Calculated properties

HF-mediated Si–N bond cleavage in the SiF3-N(SiH3)2 cluster model of SiN_x in water, 1 extra explicit H2O, 1 M etchant, associative mechanism | ωB97M-V/SMD//B3LYP-D4 (remark: this method missed its lab check) | ΔG(separated reactants → reactant complex) at 25 °C 26.7 kJ mol⁻¹ | ΔG_TS1 referenced to the separate reactants (Si–F bond making and H transfer, T = 25 °C) 35.7 kJ mol⁻¹ | ΔG of the first intermediate (adduct) vs. separated reactants at 25 °C 28.3 kJ mol⁻¹ | ΔG‡(TS2, H transfer) measured from the separated reactants at 25 °C 59.8 kJ mol⁻¹ | Gibbs free energy of the second intermediate (adduct) relative to the separated reactants at 25 °C -4.4 kJ mol⁻¹ | Gibbs energy of the third activated complex (Si-O bond forming) minus the summed Gibbs energies of the individual reactants at 25 °C 7.4 kJ mol⁻¹
gas-phase abstraction Rh(EtCp)(CO)2 + O → Rh(cyclo[C(CHCH3)CHCHCHCH])(CO)2 + OH | transition-state theory with Eckart tunneling on r2SCAN-D4//ωB97X-D3(BJ) (remark: not checked against measurements; overstated, as the saddle lies below the reactants) | log10(k_∞/cm³ molecule⁻¹ s⁻¹) at 100 °C -9.2 | log10(k_∞/cm³ molecule⁻¹ s⁻¹) at 200 °C -9.2 | log10(k_∞/cm³ molecule⁻¹ s⁻¹) at 300 °C -9.2 | log10(k_∞/cm³ molecule⁻¹ s⁻¹) at 400 °C -9.1
tetragonal strontium titanium trioxide, Ti-site Ru (Ru_{Ti}), charge +1, spin 3/2, about C1 symmetry, nucleus: O with 1 Ru at 1.94 Å, 1 Ti at 2.01 Å and 2 Sr at 2.67 to 2.74 Å, 1.94 Å from the atom with the most spin | HSE06 (remark: some of the distortion may be the host's own) | atomic p spin population ρ_p (PAW sphere) 0.091 electrons
bare Pt(111) slab, C atom (bonded to 3 F and C; C-F 1.33 to 1.35 Å, C-C 1.53 Å) of intact adsorbed hexafluoroacetylacetone (enol), adsorbate coverage of 0.94 per nm² | r2SCAN on r2SCAN+rVV10 geometries | C Bader charge (ground state) 1.87 e | final-state partial charge on C from Bader analysis, including the charge of the core hole 0.88 e | screening electrons gained by the adsorbate with the core hole (Bader count, which overstates charge transfer) 0.65
amorphous In-Zn oxide (In:Zn = 1:1), O atom (bonded to 1 In and 3 Zn; 3.94 Å from the defect) at an O vacancy holding two H (charge +2; as one H on metal and a hydroxyl; the missing O was bonded to 2 In and 2 Zn; nearest metals Zn at 1.9 Å, In at 2.1 Å, Zn at 2.6 Å, In at 3.0 Å and In at 3.6 Å) | r²SCAN (remark: such values missed their lab check; a learned potential made the glass) | NQCC C_Q for ¹⁷O -1.84 MHz | EFG asymmetry parameter η 0.29
bare Ir(111) slab, Ti atom (bonded to 4 I, and to 4 Ir of the surface) of intact adsorbed TiI4, adsorbate coverage of 0.98 per nm² | RPBE ΔSCF on r2SCAN+rVV10 geometries (remark: its lab check passed, but had no case like this; partly dissociated, with a bond stretched by over 18%; its calibration, in a metal, may not carry over; at best metastable, as a reacted form is lower; less sure for a transition metal in a compound) | binding energy of the Ti 2p3/2 photoemission line (zero at the Fermi level, calibrated using one measured line) 454.47 eV
GaN (gallium mononitride) (P63mc), ordered Si-for-Ga substitution (1 per 8 Ga sites), wurtzite, charge-neutral Ga7SiN8 supercell, space group P3m1, uniaxial tension along [0001], other stress components relaxed | r²SCAN | tensile stress (true) at 1% extension 2.96 GPa | tensile stress (true) at 2.5% extension 7.42 GPa | tensile stress (true) at 5% extension 14.3 GPa | tensile stress (true) at 7.5% extension 19.8 GPa | tensile stress (true) at 10% extension 23.1 GPa | tensile stress (true) at 11.9% extension 23.9 GPa
atomic fluorine incorporated interstitially just below the (100)-oriented Mo surface, weakest-bound F at 10.1 atoms/nm² (8/cell), most stable subsurface site at depth ≤ 2.15 Å, others still adsorbed | BEEF-vdW on rescaled rev-vdW-DF2 geometries (remark: the same calculation in rev-vdW-DF2 missed its lab check on pure metals) | ΔE relative to on-surface F 4.24 eV
polar orthorhombic (Pca21) HfO2 with Ba on 6.25% of the cation sites and compensating vacancies on 3.12% of the O sites, clamped to the polar phase's (001) plane at -2% biaxial strain, in its own lowest orientation, one quasi-random Hf30Ba2O62 cell | HSE06 on r2SCAN+rVV10 geometries (remark: not checked against measurements) | ΔE_HOMO relative to the polar Pca2_1 film, aligned at the anions -0.08 eV | CBM position referenced to the CBM of the polar Pca21 film, using anion alignment -0.08 eV
diffusion of the interstitial F in bulk NiSi2 | RPBE (remark: the same calculation in r2SCAN missed its lab check) | activation energy for migration 0.91 eV
rutile titanium(IV) oxide, Ti-site Pt (Pt_{Ti}), net magnetization 1 μB (q = +1), 0 μB (q = 0) | DD-r2SCAN (remark: depends on the cell's size; the host also self-traps holes; from an extrapolated curve; such barriers missed their lab check, and real ones can be far lower) | hole capture barrier E_b (classical, CCD, initial charge state q = 0) 0.00 eV
SiGe (F-43m) at 6.25% Zn occupancy of the Si site (1.5×10²¹ Zn atoms per cm³), long-range-ordered alloy, regularly spaced neutral dopants, constrained to the pristine r2SCAN cell, no SO coupling | TASK on r2SCAN geometries (remark: the same calculation in HSE06 missed its lab check) | calculated Δ(E_C − E_V) on doping for the host-like band edges -0.249 eV